ordered Cs<sub>0.5</sub>K<sub>1.5</sub>S in No. 69 by vdW-DF-C09 (remark: doubtful: it includes the strain energy of another functional's geometry) -> formation energy -1.3 eV/atom
GaAl4NAs4 in Imm2 by GFN1-xTB (tight binding) -> volume 20 Å³/atom
Pt-Ga compound Pt<sub>3</sub>Ga<sub>2</sub> in No. 164 by PET-MAD-S 1.6 (machine-learned potential) (remark: doubtful: this method may have relaxed the cell to another structure than the given one) -> lowest optical phonon at the zone centre (negative if imaginary) 73.16 cm⁻¹
C<sub>3</sub>H<sub>12</sub>AlN in No. 160, +2.4% equibiaxial strain in (11-20) by rVV10 -> energy relative to the unstrained cell 0.052 meV/atom, mean in-plane stress, positive in tension 0.164 GPa